Relaxed structures from a DFT study of the reaction O-GeH3* + H2O → O-GeH2(OH)* + H2 (co-reactant's ligand exchange; following O-H* + Ge2H6 → O-GeH3* + GeH4; the grafted Ge is bonded to one O of the surface; GeH3 = germyl) on α-cristobalite SiO2(101) with 4.9 single silanols per nm²

They can include metastable forms, forms that only their symmetry keeps from distorting, and reference structures, such as a clean host or a free molecule. Many lattices were held, and may come from another functional. Learned potentials proposed many of the starting structures, and made any amorphous part.

A slab (1 Ge, 20 H, 65 O and 32 Si atoms), relaxed in r2SCAN+rVV10 with the first 40 atoms held:
118
Lattice="12.8567 0 0 -2.0524 12.6918 0 0 0 25" pbc="T T F"
H 7.08 2.814 6
H 3.353 5.987 6
H -0.375 9.16 6
H 8.755 12.333 6
H 1.73 0.184 6.474
H 10.859 3.357 6.474
H 7.132 6.53 6.474
H 3.405 9.703 6.474
O 5.86 1.102 7.332
O 2.133 4.275 7.332
O 11.262 7.448 7.332
O 7.535 10.621 7.332
Si 6.589 2.542 7.355
Si 2.862 5.715 7.355
Si -0.866 8.888 7.355
Si 8.264 12.061 7.355
Si 2.254 0.294 7.843
O 9.266 0.518 7.774
Si 11.383 3.467 7.843
O 5.539 3.691 7.774
Si 7.656 6.64 7.843
O 1.812 6.864 7.774
Si 3.929 9.813 7.843
O 10.942 10.037 7.774
O 0 2.816 7.898
O 9.129 5.989 7.898
O 5.402 9.162 7.898
O 1.675 12.335 7.898
Si 5.232 0.017 8.345
O 2.383 1.84 8.29
Si 1.505 3.19 8.345
O 11.512 5.013 8.29
Si 10.634 6.363 8.345
O 7.785 8.186 8.29
Si 6.907 9.536 8.345
O 4.058 11.358 8.29
O 7.806 2.577 8.414
O 4.078 5.75 8.414
O 0.351 8.923 8.414
O 9.48 12.096 8.414
Si 5.383 4.897 8.844
Si 9.103 1.718 8.85
O 10.41 2.67 8.866
O 6.682 5.854 8.865
Si 1.651 8.065 8.856
O 2.954 9.021 8.867
Si 10.774 11.238 8.851
O -0.772 12.185 8.869
O 1.558 3.792 9.844
O 10.683 7.014 9.818
O 6.95 10.19 9.816
O 5.232 0.611 9.852
O 8.863 1.154 10.341
O 5.219 4.325 10.344
O 10.514 10.672 10.34
O 1.466 7.489 10.358
O 9.286 5.286 11.201
O 5.459 8.532 11.19
Si 4.623 0.392 11.333
O 0.128 2.093 11.253
Si 0.902 3.512 11.291
Si 10.033 6.722 11.259
Si 6.275 9.931 11.25
O 1.748 11.69 11.37
O -0.123 4.719 11.614
O 8.98 7.892 11.61
O 5.271 11.14 11.599
O 3.642 1.63 11.686
Si 9.413 1.324 11.855
Si 5.738 4.576 11.855
Si 1.944 7.672 11.896
Si 11.036 10.818 11.863
O 10.876 0.664 11.967
O -0.348 10.169 11.967
O 7.196 3.94 12.113
O 3.432 7.084 12.122
O 5.854 6.144 12.218
O 9.564 2.882 12.266
Si 4.975 7.493 12.341
O 2.027 9.231 12.317
O -1.681 12.362 12.327
O 5.806 0.412 12.436
Si 12.39 1.062 12.368
O 2.048 3.535 12.442
Si 8.754 4.273 12.357
O 11.199 6.739 12.38
O 7.433 9.9 12.378
Si 1.151 10.59 12.402
Si 8.741 9.024 12.747
O 8.388 0.563 12.843
Si 3.442 2.799 12.785
O 4.678 3.836 12.82
Si -0.355 5.85 12.75
O 0.921 6.843 12.841
O 10.022 10.008 12.835
Si 5.08 12.238 12.779
O 12.503 1.767 13.816
O 8.979 4.985 13.808
O 5.198 8.193 13.8
O 1.176 11.194 13.898
H 6.109 8.165 14.134
H 9.884 4.939 14.154
O -0.719 5.123 14.163
O 8.375 8.299 14.16
H 4.995 10.545 14.228
O 4.871 11.502 14.208
O 3.332 2.198 14.305
H -0.406 4.215 14.28
H 8.703 7.399 14.286
H 0.216 1.266 14.466
H -0.394 12.374 14.676
H 4.175 2.117 14.761
H 2.133 1.069 15.054
H 2.872 9.509 15.135
O 1.422 0.429 15.247
Ge 1.825 10.564 15.459
H 0.62 9.98 16.186
H 2.389 11.787 16.162

A slab (1 Ge, 20 H, 65 O and 32 Si atoms), relaxed in r2SCAN+rVV10 with the first 40 atoms held:
118
Lattice="12.8567 0 0 -2.0524 12.6918 0 0 0 25" pbc="T T F"
H 7.08 2.814 6
H 3.353 5.987 6
H -0.375 9.16 6
H 8.755 12.333 6
H 1.73 0.184 6.474
H 10.859 3.357 6.474
H 7.132 6.53 6.474
H 3.405 9.703 6.474
O 5.86 1.102 7.332
O 2.133 4.275 7.332
O 11.262 7.448 7.332
O 7.535 10.621 7.332
Si 6.589 2.542 7.355
Si 2.862 5.715 7.355
Si -0.866 8.888 7.355
Si 8.264 12.061 7.355
Si 2.254 0.294 7.843
O 9.266 0.518 7.774
Si 11.383 3.467 7.843
O 5.539 3.691 7.774
Si 7.656 6.64 7.843
O 1.812 6.864 7.774
Si 3.929 9.813 7.843
O 10.942 10.037 7.774
O 0 2.816 7.898
O 9.129 5.989 7.898
O 5.402 9.162 7.898
O 1.675 12.335 7.898
Si 5.232 0.017 8.345
O 2.383 1.84 8.29
Si 1.505 3.19 8.345
O 11.512 5.013 8.29
Si 10.634 6.363 8.345
O 7.785 8.186 8.29
Si 6.907 9.536 8.345
O 4.058 11.358 8.29
O 7.806 2.577 8.414
O 4.078 5.75 8.414
O 0.351 8.923 8.414
O 9.48 12.096 8.414
Si 9.109 1.721 8.85
Si 5.379 4.891 8.847
Si 10.774 11.238 8.848
O 10.409 2.679 8.862
O 6.678 5.851 8.865
Si 1.652 8.066 8.854
O 2.955 9.021 8.868
O -0.772 12.186 8.87
O 5.255 0.619 9.845
O 1.542 3.832 9.825
O 10.682 7.023 9.813
O 6.887 10.177 9.83
O 8.946 1.151 10.347
O 5.195 4.279 10.33
O 10.513 10.659 10.333
O 1.473 7.497 10.36
O 0.133 2.125 11.231
O 9.193 5.363 11.183
Si 9.995 6.767 11.243
Si 4.621 0.396 11.313
Si 0.884 3.56 11.267
O 5.445 8.573 11.32
Si 6.253 9.983 11.302
O 1.757 11.681 11.32
O 3.607 1.621 11.622
O -0.154 4.75 11.607
O 8.981 7.973 11.576
O 5.275 11.202 11.686
Si 9.436 1.4 11.872
Si 5.698 4.518 11.85
Si 1.933 7.684 11.902
Si 11.037 10.83 11.851
O -0.353 10.168 11.98
O 10.897 0.759 12.126
O 7.169 3.911 12.105
O 9.592 2.975 12.21
O 5.812 6.096 12.159
O 3.408 7.085 12.166
Si 8.711 4.32 12.333
O 2.022 9.245 12.326
O -1.653 12.386 12.257
Si 12.451 1.093 12.369
O 2.04 3.59 12.401
O 11.15 6.756 12.378
Si 4.964 7.448 12.381
O 7.452 9.967 12.386
Si 1.149 10.613 12.372
O 5.763 0.426 12.45
Si -0.394 5.884 12.741
Si 8.742 9.072 12.743
O 8.364 0.697 12.83
Si 3.384 2.76 12.752
O 4.649 3.764 12.826
O 0.881 6.877 12.833
O 10.03 10.051 12.852
Si 5.085 12.334 12.855
O -0.16 1.771 13.833
O 8.927 5.029 13.788
O 5.197 7.977 13.908
O 1.249 11.239 13.855
H 9.824 4.967 14.148
O 8.38 8.312 14.138
H 0.75 1.74 14.161
O 3.057 2.084 14.2
O -0.758 5.175 14.162
H 8.695 7.404 14.24
H 6.116 8.135 14.176
H -0.379 4.305 14.334
O 5.04 11.758 14.339
H 2.745 9.834 14.471
H 3.722 1.49 14.563
H 4.413 11.055 14.645
H 4.003 9.031 14.835
H -1.127 11.636 15.016
O 3.452 9.78 15.127
Ge 0.245 11.063 15.344
H 0.196 9.579 15.677
H 0.996 11.884 16.379

A slab (1 Ge, 20 H, 65 O and 32 Si atoms), relaxed in r2SCAN+rVV10 with the first 40 atoms held:
118
Lattice="12.8567 0 0 -2.0524 12.6918 0 0 0 25" pbc="T T F"
H 7.08 2.814 6
H 3.353 5.987 6
H -0.375 9.16 6
H 8.755 12.333 6
H 1.73 0.184 6.474
H 10.859 3.357 6.474
H 7.132 6.53 6.474
H 3.405 9.703 6.474
O 5.86 1.102 7.332
O 2.133 4.275 7.332
O 11.262 7.448 7.332
O 7.535 10.621 7.332
Si 6.589 2.542 7.355
Si 2.862 5.715 7.355
Si -0.866 8.888 7.355
Si 8.264 12.061 7.355
Si 2.254 0.294 7.843
O 9.266 0.518 7.774
Si 11.383 3.467 7.843
O 5.539 3.691 7.774
Si 7.656 6.64 7.843
O 1.812 6.864 7.774
Si 3.929 9.813 7.843
O 10.942 10.037 7.774
O 0 2.816 7.898
O 9.129 5.989 7.898
O 5.402 9.162 7.898
O 1.675 12.335 7.898
Si 5.232 0.017 8.345
O 2.383 1.84 8.29
Si 1.505 3.19 8.345
O 11.512 5.013 8.29
Si 10.634 6.363 8.345
O 7.785 8.186 8.29
Si 6.907 9.536 8.345
O 4.058 11.358 8.29
O 7.806 2.577 8.414
O 4.078 5.75 8.414
O 0.351 8.923 8.414
O 9.48 12.096 8.414
Si 10.78 11.24 8.847
Si 9.108 1.721 8.853
O 10.41 2.677 8.864
Si 5.378 4.892 8.856
O 6.68 5.85 8.866
Si 1.644 8.064 8.851
O 2.956 9.012 8.87
O -0.772 12.192 8.868
O 5.277 0.635 9.836
O 1.55 3.839 9.819
O 10.674 7.019 9.817
O 6.908 10.128 9.851
O 1.378 7.491 10.336
O 10.559 10.666 10.34
O 8.945 1.158 10.358
O 5.197 4.316 10.355
O 0.144 2.118 11.206
O 9.219 5.332 11.193
Si 4.646 0.371 11.297
Si 0.896 3.551 11.259
Si 10.015 6.739 11.254
Si 6.295 9.928 11.331
O 1.838 11.632 11.276
O 5.498 8.527 11.42
O 3.602 1.563 11.623
O -0.153 4.727 11.611
O 8.994 7.936 11.621
O 5.323 11.164 11.679
Si -1.736 10.849 11.846
Si 9.448 1.381 11.883
Si 5.68 4.517 11.891
O 3.39 6.968 11.926
Si 1.926 7.632 11.851
O -0.271 10.199 11.983
O 10.918 0.756 12.122
O 7.164 3.916 12.116
O 9.569 2.949 12.26
Si 8.705 4.309 12.35
O 5.776 6.073 12.299
O 2.071 9.18 12.298
O -1.613 12.405 12.261
O 5.8 0.423 12.429
Si 12.473 1.099 12.358
O 2.057 3.572 12.385
O 11.174 6.738 12.381
Si 4.866 7.41 12.42
O 7.506 9.952 12.418
Si 1.257 10.577 12.364
Si 3.376 2.707 12.748
Si -0.375 5.859 12.748
Si 8.829 9.084 12.742
O 8.403 0.628 12.849
O 4.651 3.696 12.835
O 0.906 6.841 12.836
O 10.103 10.065 12.833
Si 5.092 12.3 12.821
O -0.145 1.798 13.814
O 8.92 5.041 13.797
O 1.394 11.256 13.82
O 4.743 7.919 13.938
H 0.77 1.771 14.134
H 9.827 5.004 14.139
O 3.014 2.007 14.178
O -0.742 5.144 14.167
H 8.624 7.418 14.23
O 8.599 8.386 14.211
H -0.404 4.249 14.303
O 4.845 11.662 14.281
H 3.47 1.181 14.376
H 5.365 8.519 14.39
H 5.501 11.04 14.641
H 7.275 9.193 15.056
H 2.933 9.524 15.215
O 6.416 9.583 15.333
Ge 1.837 10.556 15.416
H 0.553 9.942 15.972
H 2.272 11.764 16.235
H 6.346 9.438 16.282

A slab (1 Ge, 18 H, 65 O and 32 Si atoms), relaxed in r2SCAN+rVV10 with the first 40 atoms held:
116
Lattice="12.8567 0 0 -2.0524 12.6918 0 0 0 25" pbc="T T F"
H 7.08 2.814 6
H 3.353 5.987 6
H -0.375 9.16 6
H 8.755 12.333 6
H 1.73 0.184 6.474
H 10.859 3.357 6.474
H 7.132 6.53 6.474
H 3.405 9.703 6.474
O 5.86 1.102 7.332
O 2.133 4.275 7.332
O 11.262 7.448 7.332
O 7.535 10.621 7.332
Si 6.589 2.542 7.355
Si 2.862 5.715 7.355
Si -0.866 8.888 7.355
Si 8.264 12.061 7.355
Si 2.254 0.294 7.843
O 9.266 0.518 7.774
Si 11.383 3.467 7.843
O 5.539 3.691 7.774
Si 7.656 6.64 7.843
O 1.812 6.864 7.774
Si 3.929 9.813 7.843
O 10.942 10.037 7.774
O 0 2.816 7.898
O 9.129 5.989 7.898
O 5.402 9.162 7.898
O 1.675 12.335 7.898
Si 5.232 0.017 8.345
O 2.383 1.84 8.29
Si 1.505 3.19 8.345
O 11.512 5.013 8.29
Si 10.634 6.363 8.345
O 7.785 8.186 8.29
Si 6.907 9.536 8.345
O 4.058 11.358 8.29
O 7.806 2.577 8.414
O 4.078 5.75 8.414
O 0.351 8.923 8.414
O 9.48 12.096 8.414
Si 10.773 11.237 8.848
Si 9.109 1.72 8.852
O 10.409 2.677 8.865
Si 5.379 4.893 8.854
O 6.681 5.849 8.865
Si 1.651 8.066 8.857
O 2.955 9.021 8.867
O -0.772 12.184 8.87
O 5.234 0.625 9.844
O 1.544 3.828 9.825
O 10.679 7.012 9.819
O 6.934 10.182 9.823
O 10.493 10.656 10.327
O 8.944 1.15 10.356
O 5.196 4.327 10.357
O 1.465 7.506 10.363
O 0.158 2.102 11.23
O 9.234 5.311 11.196
O 5.489 8.501 11.225
Si 4.609 0.395 11.315
Si 0.896 3.545 11.27
Si 10.009 6.732 11.252
Si 6.282 9.913 11.267
O 1.781 11.667 11.342
O -0.157 4.726 11.606
O 8.971 7.919 11.595
O 5.265 11.113 11.634
O 3.607 1.609 11.671
Si 11.049 10.805 11.837
Si 9.448 1.361 11.883
Si 5.686 4.534 11.889
Si 1.934 7.685 11.905
O -0.339 10.144 11.9
O 10.918 0.75 12.128
O 7.163 3.924 12.12
O 3.419 7.093 12.131
O 9.548 2.924 12.277
O 5.802 6.1 12.278
O -1.647 12.356 12.26
O 5.809 0.431 12.405
Si 12.479 1.072 12.372
O 2.049 3.593 12.4
Si 8.71 4.3 12.357
O 11.166 6.739 12.382
Si 4.963 7.475 12.372
O 2.025 9.237 12.35
O 7.448 9.923 12.388
Si 1.139 10.592 12.377
Si -0.378 5.862 12.742
Si 8.754 9.038 12.747
O 8.402 0.572 12.828
Si 3.376 2.752 12.804
O 4.65 3.751 12.848
O 0.899 6.851 12.831
O 10.04 10.017 12.833
Si 5.084 12.267 12.751
O -0.128 1.752 13.832
O 8.934 5.025 13.804
O 5.181 8.189 13.826
O 1.064 11.239 13.84
H 0.787 1.731 14.155
O 3.032 2.114 14.248
H 9.837 4.971 14.151
O -0.741 5.151 14.163
H 6.088 8.153 14.166
O 8.398 8.304 14.158
O 4.837 11.604 14.224
H -0.365 4.277 14.327
H 8.7 7.392 14.262
H 4.972 10.652 14.305
H 3.679 1.519 14.691
H 5.524 0.099 15.166
O 4.626 0.257 15.497
Ge 1.702 11.396 15.477
H 2.645 10.236 15.763
H 0.504 11.588 16.384

A slab (1 Ge, 18 H, 65 O and 32 Si atoms), relaxed in r2SCAN+rVV10 with the first 40 atoms held:
116
Lattice="12.8567 0 0 -2.0524 12.6918 0 0 0 25" pbc="T T F"
H 7.08 2.814 6
H 3.353 5.987 6
H -0.375 9.16 6
H 8.755 12.333 6
H 1.73 0.184 6.474
H 10.859 3.357 6.474
H 7.132 6.53 6.474
H 3.405 9.703 6.474
O 5.86 1.102 7.332
O 2.133 4.275 7.332
O 11.262 7.448 7.332
O 7.535 10.621 7.332
Si 6.589 2.542 7.355
Si 2.862 5.715 7.355
Si -0.866 8.888 7.355
Si 8.264 12.061 7.355
Si 2.254 0.294 7.843
O 9.266 0.518 7.774
Si 11.383 3.467 7.843
O 5.539 3.691 7.774
Si 7.656 6.64 7.843
O 1.812 6.864 7.774
Si 3.929 9.813 7.843
O 10.942 10.037 7.774
O 0 2.816 7.898
O 9.129 5.989 7.898
O 5.402 9.162 7.898
O 1.675 12.335 7.898
Si 5.232 0.017 8.345
O 2.383 1.84 8.29
Si 1.505 3.19 8.345
O 11.512 5.013 8.29
Si 10.634 6.363 8.345
O 7.785 8.186 8.29
Si 6.907 9.536 8.345
O 4.058 11.358 8.29
O 7.806 2.577 8.414
O 4.078 5.75 8.414
O 0.351 8.923 8.414
O 9.48 12.096 8.414
Si 9.11 1.722 8.85
Si 1.648 8.065 8.848
O 10.41 2.679 8.863
Si 5.379 4.892 8.852
O 6.679 5.85 8.866
O 2.954 9.018 8.87
Si 10.775 11.238 8.851
O -0.772 12.187 8.868
O 5.26 0.615 9.847
O 1.546 3.837 9.821
O 10.683 7.019 9.815
O 6.892 10.166 9.835
O 8.948 1.152 10.348
O 5.195 4.312 10.35
O 1.43 7.472 10.337
O 10.529 10.667 10.341
O 0.165 2.103 11.218
O 9.201 5.35 11.183
Si 10.002 6.756 11.246
Si 4.635 0.388 11.316
Si 0.893 3.549 11.262
O 5.464 8.547 11.327
Si 6.269 9.959 11.311
O 1.77 11.675 11.332
O 3.62 1.61 11.63
O -0.165 4.721 11.605
O 8.987 7.959 11.585
O 5.283 11.174 11.695
Si 9.449 1.393 11.871
Si 5.695 4.524 11.877
Si 1.92 7.642 11.866
Si 11.063 10.825 11.86
O -0.324 10.168 11.973
O 10.915 0.762 12.114
O 7.169 3.914 12.11
O 3.397 7.023 12.067
O 9.588 2.966 12.222
O 5.808 6.095 12.245
Si 8.713 4.314 12.337
O 2.041 9.198 12.29
O -1.639 12.379 12.282
Si 12.469 1.089 12.367
O 2.055 3.6 12.387
O 11.158 6.737 12.379
Si 4.923 7.437 12.373
O 7.467 9.948 12.396
Si 1.188 10.578 12.366
O 5.782 0.413 12.45
Si -0.393 5.854 12.74
O 8.386 0.672 12.828
Si 3.383 2.751 12.754
O 4.652 3.749 12.84
O 0.888 6.843 12.826
Si 8.764 9.059 12.756
O 10.052 10.039 12.849
Si 5.102 12.318 12.85
O -0.151 1.797 13.819
O 8.927 5.028 13.791
O 4.994 8.024 13.899
O 1.302 11.154 13.876
H 0.756 1.752 14.158
O 3.023 2.069 14.191
H 9.824 4.967 14.152
O -0.743 5.142 14.163
H 8.689 7.379 14.231
H 5.872 8.23 14.249
O 8.434 8.309 14.159
H -0.411 4.246 14.297
O 5.062 11.748 14.341
H 3.575 1.335 14.479
H 4.418 11.08 14.663
H 3.743 9.089 14.784
H 0.913 8.807 15.168
O 3.419 9.859 15.289
Ge 1.666 10.125 15.296
H 1.386 11.001 16.499

A slab (1 Ge, 18 H, 65 O and 32 Si atoms), relaxed in r2SCAN+rVV10 with the first 40 atoms held:
116
Lattice="12.8567 0 0 -2.0524 12.6918 0 0 0 25" pbc="T T F"
H 7.08 2.814 6
H 3.353 5.987 6
H -0.375 9.16 6
H 8.755 12.333 6
H 1.73 0.184 6.474
H 10.859 3.357 6.474
H 7.132 6.53 6.474
H 3.405 9.703 6.474
O 5.86 1.102 7.332
O 2.133 4.275 7.332
O 11.262 7.448 7.332
O 7.535 10.621 7.332
Si 6.589 2.542 7.355
Si 2.862 5.715 7.355
Si -0.866 8.888 7.355
Si 8.264 12.061 7.355
Si 2.254 0.294 7.843
O 9.266 0.518 7.774
Si 11.383 3.467 7.843
O 5.539 3.691 7.774
Si 7.656 6.64 7.843
O 1.812 6.864 7.774
Si 3.929 9.813 7.843
O 10.942 10.037 7.774
O 0 2.816 7.898
O 9.129 5.989 7.898
O 5.402 9.162 7.898
O 1.675 12.335 7.898
Si 5.232 0.017 8.345
O 2.383 1.84 8.29
Si 1.505 3.19 8.345
O 11.512 5.013 8.29
Si 10.634 6.363 8.345
O 7.785 8.186 8.29
Si 6.907 9.536 8.345
O 4.058 11.358 8.29
O 7.806 2.577 8.414
O 4.078 5.75 8.414
O 0.351 8.923 8.414
O 9.48 12.096 8.414
Si 9.11 1.722 8.844
Si 1.648 8.063 8.848
Si 10.778 11.239 8.847
O 10.409 2.679 8.864
Si 5.377 4.892 8.854
O 6.68 5.848 8.865
O 2.952 9.02 8.869
O -0.771 12.189 8.867
O 5.273 0.619 9.848
O 1.556 3.854 9.812
O 10.654 7.018 9.82
O 6.904 10.149 9.843
O 8.958 1.132 10.339
O 5.187 4.3 10.345
O 1.422 7.462 10.33
O 10.547 10.672 10.339
O 0.174 2.133 11.204
Si 4.643 0.383 11.311
Si 0.908 3.576 11.256
O 9.2 5.387 11.255
Si 10.009 6.787 11.28
Si 6.297 9.924 11.323
O 1.803 11.663 11.325
O 5.479 8.531 11.357
O 3.63 1.595 11.646
O -0.146 4.742 11.609
O 9.017 8.004 11.646
O 5.31 11.16 11.686
Si 9.497 1.401 11.841
Si 1.952 7.625 11.848
Si -1.749 10.855 11.845
Si 5.709 4.509 11.867
O 3.423 6.991 12.005
O -0.293 10.173 11.962
O 10.954 0.759 12.1
O 7.176 3.866 12.065
O 9.614 2.97 12.176
O 5.836 6.073 12.234
O -1.571 12.415 12.237
Si 12.508 1.104 12.347
O 2.078 9.186 12.255
O 5.803 0.401 12.449
O 2.076 3.61 12.375
Si 8.705 4.298 12.353
O 11.195 6.766 12.379
Si 4.939 7.408 12.406
O 7.485 9.961 12.418
Si 1.225 10.557 12.354
Si -0.367 5.876 12.749
O 8.443 0.662 12.821
Si 3.392 2.753 12.755
O 4.673 3.73 12.842
O 0.925 6.85 12.832
Si 8.819 9.124 12.807
Si 5.14 12.339 12.776
O 10.087 10.126 12.857
O -0.125 1.796 13.808
O 8.831 4.899 13.851
O 5.114 7.903 13.927
O 1.35 11.135 13.865
H 0.786 1.778 14.139
O 3.011 2.071 14.189
H 9.718 5.091 14.183
O -0.707 5.166 14.172
H -0.415 4.255 14.291
O 8.69 8.485 14.284
O 5.018 11.744 14.304
H 4.443 8.478 14.356
H 3.517 1.295 14.452
H 7.932 7.915 14.454
H 5.852 11.73 14.785
H 4.007 10.46 14.904
O 3.46 9.677 15.13
H 0.961 8.838 15.287
Ge 1.754 10.133 15.294
H 1.558 11.081 16.469

A slab (1 Ge, 18 H, 65 O and 32 Si atoms), relaxed in r2SCAN+rVV10 with the first 40 atoms held:
116
Lattice="12.8567 0 0 -2.0524 12.6918 0 0 0 25" pbc="T T F"
H 7.08 2.814 6
H 3.353 5.987 6
H -0.375 9.16 6
H 8.755 12.333 6
H 1.73 0.184 6.474
H 10.859 3.357 6.474
H 7.132 6.53 6.474
H 3.405 9.703 6.474
O 5.86 1.102 7.332
O 2.133 4.275 7.332
O 11.262 7.448 7.332
O 7.535 10.621 7.332
Si 6.589 2.542 7.355
Si 2.862 5.715 7.355
Si -0.866 8.888 7.355
Si 8.264 12.061 7.355
Si 2.254 0.294 7.843
O 9.266 0.518 7.774
Si 11.383 3.467 7.843
O 5.539 3.691 7.774
Si 7.656 6.64 7.843
O 1.812 6.864 7.774
Si 3.929 9.813 7.843
O 10.942 10.037 7.774
O 0 2.816 7.898
O 9.129 5.989 7.898
O 5.402 9.162 7.898
O 1.675 12.335 7.898
Si 5.232 0.017 8.345
O 2.383 1.84 8.29
Si 1.505 3.19 8.345
O 11.512 5.013 8.29
Si 10.634 6.363 8.345
O 7.785 8.186 8.29
Si 6.907 9.536 8.345
O 4.058 11.358 8.29
O 7.806 2.577 8.414
O 4.078 5.75 8.414
O 0.351 8.923 8.414
O 9.48 12.096 8.414
Si 10.772 11.237 8.847
Si 9.11 1.72 8.852
O 10.409 2.678 8.865
Si 5.379 4.893 8.854
O 6.681 5.85 8.865
Si 1.652 8.067 8.857
O 2.955 9.022 8.867
O -0.772 12.184 8.87
O 5.237 0.626 9.843
O 1.543 3.828 9.825
O 10.678 7.012 9.818
O 6.93 10.181 9.824
O 10.487 10.652 10.322
O 8.947 1.144 10.353
O 5.199 4.322 10.356
O 1.47 7.504 10.363
O 0.159 2.105 11.236
O 9.232 5.314 11.199
O 5.496 8.503 11.237
Si 4.614 0.398 11.315
Si 0.899 3.547 11.274
Si 10.009 6.734 11.253
Si 6.287 9.916 11.273
O 1.792 11.666 11.346
O -0.152 4.729 11.615
O 8.974 7.922 11.599
O 5.271 11.115 11.647
O 3.606 1.607 11.669
Si 11.056 10.802 11.827
Si 9.456 1.358 11.878
Si 5.691 4.526 11.887
Si 1.941 7.685 11.904
O -0.332 10.139 11.87
O 10.924 0.743 12.128
O 7.168 3.917 12.121
O 3.425 7.092 12.135
O -1.635 12.354 12.245
O 9.558 2.922 12.264
O 5.807 6.092 12.272
O 2.031 9.237 12.347
O 5.815 0.442 12.404
Si 12.485 1.066 12.371
O 2.055 3.594 12.402
Si 8.714 4.294 12.356
O 11.168 6.742 12.381
Si 4.971 7.468 12.378
O 7.459 9.931 12.39
Si 1.139 10.587 12.368
Si -0.375 5.869 12.744
Si 8.764 9.044 12.748
O 8.41 0.575 12.829
Si 3.379 2.749 12.805
O 4.655 3.745 12.848
O 0.904 6.855 12.832
O 10.054 10.017 12.831
Si 5.087 12.278 12.755
O -0.119 1.729 13.838
O 8.942 5.009 13.806
O 5.192 8.166 13.838
O 1.037 11.224 13.835
H 9.848 4.957 14.148
H 0.798 1.716 14.153
O 3.035 2.107 14.247
O -0.745 5.173 14.171
H 6.1 8.126 14.175
O 8.406 8.319 14.163
O 4.821 11.632 14.233
H 8.731 7.418 14.286
H -0.327 4.328 14.374
H 5.041 10.702 14.36
H 3.672 1.501 14.688
H 5.503 0.075 15.165
O 4.604 0.227 15.498
Ge 1.692 11.359 15.467
H 2.647 10.202 15.727
H 0.502 11.528 16.39

A slab (1 Ge, 18 H, 65 O and 32 Si atoms), relaxed in r2SCAN+rVV10 with the first 40 atoms held:
116
Lattice="12.8567 0 0 -2.0524 12.6918 0 0 0 25" pbc="T T F"
H 7.08 2.814 6
H 3.353 5.987 6
H -0.375 9.16 6
H 8.755 12.333 6
H 1.73 0.184 6.474
H 10.859 3.357 6.474
H 7.132 6.53 6.474
H 3.405 9.703 6.474
O 5.86 1.102 7.332
O 2.133 4.275 7.332
O 11.262 7.448 7.332
O 7.535 10.621 7.332
Si 6.589 2.542 7.355
Si 2.862 5.715 7.355
Si -0.866 8.888 7.355
Si 8.264 12.061 7.355
Si 2.254 0.294 7.843
O 9.266 0.518 7.774
Si 11.383 3.467 7.843
O 5.539 3.691 7.774
Si 7.656 6.64 7.843
O 1.812 6.864 7.774
Si 3.929 9.813 7.843
O 10.942 10.037 7.774
O 0 2.816 7.898
O 9.129 5.989 7.898
O 5.402 9.162 7.898
O 1.675 12.335 7.898
Si 5.232 0.017 8.345
O 2.383 1.84 8.29
Si 1.505 3.19 8.345
O 11.512 5.013 8.29
Si 10.634 6.363 8.345
O 7.785 8.186 8.29
Si 6.907 9.536 8.345
O 4.058 11.358 8.29
O 7.806 2.577 8.414
O 4.078 5.75 8.414
O 0.351 8.923 8.414
O 9.48 12.096 8.414
Si 9.11 1.721 8.849
Si 1.648 8.065 8.849
O 10.41 2.679 8.863
Si 5.379 4.893 8.852
O 6.679 5.851 8.865
O 2.954 9.018 8.87
Si 10.776 11.238 8.851
O -0.772 12.187 8.868
O 5.258 0.611 9.848
O 1.547 3.837 9.821
O 10.683 7.019 9.815
O 6.892 10.166 9.835
O 8.947 1.151 10.347
O 1.43 7.477 10.339
O 10.532 10.667 10.342
O 5.197 4.313 10.35
O 0.166 2.102 11.218
O 9.202 5.349 11.182
Si 10.001 6.756 11.245
Si 4.636 0.386 11.32
Si 0.894 3.548 11.262
O 5.464 8.547 11.328
Si 6.269 9.959 11.31
O 1.773 11.673 11.344
O 3.62 1.609 11.634
O -0.164 4.72 11.605
O 8.986 7.958 11.585
O 5.284 11.175 11.694
Si 9.45 1.391 11.869
Si 5.696 4.526 11.877
Si 1.92 7.642 11.869
Si 11.064 10.825 11.861
O -0.323 10.168 11.978
O 10.916 0.761 12.111
O 7.17 3.916 12.112
O 3.396 7.023 12.066
O 9.588 2.965 12.22
O 5.807 6.097 12.246
Si 8.714 4.314 12.337
O 2.041 9.197 12.301
O -1.638 12.379 12.284
Si 12.47 1.088 12.366
O 2.055 3.599 12.388
O 11.158 6.738 12.378
Si 4.922 7.439 12.374
O 7.467 9.948 12.396
Si 1.187 10.576 12.378
O 5.785 0.415 12.452
Si -0.394 5.853 12.739
O 8.39 0.67 12.829
Si 3.383 2.752 12.756
O 4.652 3.751 12.84
O 0.888 6.841 12.828
Si 8.764 9.059 12.755
O 10.051 10.039 12.848
Si 5.104 12.317 12.85
O -0.154 1.797 13.819
O 8.933 5.027 13.79
O 4.99 8.027 13.9
O 1.296 11.151 13.889
H 9.832 4.97 14.146
H 0.752 1.753 14.159
O 3.025 2.073 14.195
O -0.747 5.141 14.162
H 8.685 7.378 14.228
H 5.867 8.236 14.249
O 8.434 8.308 14.159
H -0.414 4.245 14.297
O 5.065 11.745 14.341
H 3.572 1.334 14.482
H 4.417 11.082 14.664
H 3.731 9.093 14.799
H 0.902 8.827 15.218
O 3.415 9.866 15.305
Ge 1.663 10.142 15.323
H 1.397 11.038 16.515
